Calculated properties

In substituting for one Si atom in the outermost layer of the Mo/Si-terminated tetragonal MoSi₂(110) surface (indium relaxes away from the ideal site) was studied in RPBE on rescaled rev-vdW-DF2 geometries (remark: the same calculation in rev-vdW-DF2 missed its lab check on pure metals), where its substitution energy (In taken from gaseous InH3 minus 3/2 H2, Si returned to solid Si) equals -1.24 eV and its segregation energy (from the like site 4.5 Å deep, negative if this site is favored) equals -2.01 eV.